Calculated properties

crystal & space group & system & theory & remark & result \\
\hline
trigonal MnN2Se2 & P-3m1 & biaxially strained by +1.5% in the (0001) plane & r²SCAN+rVV10 & - & relative change in the (0001) interplanar spacing -0.636 % \\
orthorhombic CoGaAl2 & Cmcm & - & DFT-PBEsol & - & K_0 118 GPa \\
trigonal In4Al2N3As3 & P3m1 & - & PET-MAD-S 1.6 (machine-learned potential) & - & K_0 88 GPa \\
BaFeIrO6 & P312 & at 1.5 GPa & DFT-PBEsol & - & computed bandgap energy 0.00 eV \\
orthorhombic VRuCoAg & Pmmm & - & DFT-PBEsol & doubtful & formation energy per atom 0.21 eV/atom \\
trigonal Ta2VWN4 & P3m1 & biaxially strained by -1.2% in the (0001) plane & r²SCAN+rVV10 & - & D(E) averaged from about 0.2 eV below to about 0.2 eV above E_F 0.233 states/eV per atom \\
hexagonal neptunium monophosphide & P63/mmc & - & DFT-PBEsol & - & mass per unit volume 10.48 g/cc; average nearest-neighbor distance 2.774 Å; a-axis length 4.032 Å; c-axis length 6.035 Å; minimum distance from Np to any other atom 2.774 Å \\
monoclinic Mg2HgC3N6 & C2/m & - & PET-OMAD-S (machine-learned potential) & - & Voigt–Reuss–Hill shear modulus 30.53 GPa; Hill Young's modulus E_H 82.61 GPa; Poisson's ratio (Hill) 0.353; polycrystalline longitudinal sound velocity 5.556 km s⁻¹; shear sound speed (polycrystalline) 2.648 km s⁻¹; Debye temperature Θ_D from the average sound velocity 390.2 K \\